When tellurium at the selenium position in PbSe<sub>2</sub> (Pa-3) (on 1 of 16 sublattice sites) is calculated with hybrid DFT (HSE06), the calculated largest energy gap near the Fermi level is 0.989 eV and the calculated energy of the lowest unoccupied state relative to the highest occupied state is 0.989 eV.